transition-state theory on ωB97M-V//r2SCAN+rVV10 (no better than guessing on published processes) gives the initial uptake of Si2H6 with no inhibitor on (100)-oriented Ge substrate (2×1, every dimer atom bonded to one H) relative to an amorphous SiO2 substrate (4.1 OH/nm²) (precursor partial pressure 10 Pa) (remark: r2SCAN+rVV10 missed its lab check on sticking probabilities; first steps on ideal surfaces, not a film's selectivity; one patch of a glass that a learned potential made; the slab has a lower form; this approach missed its lab check on selectivity) a log10 of the uptake rate on H-terminated Ge over that on SiO2 (400 °C) of -2.7, a log10 of the uptake rate on H-terminated Ge over that on SiO2 (500 °C) of -2.0 and a log10 of the uptake rate on H-terminated Ge over that on SiO2 (600 °C) of -1.5.